DFT results

ZrAuGa in F-43m / r2SCAN / relative energy of the ZrBeSi-type form 18 meV per atom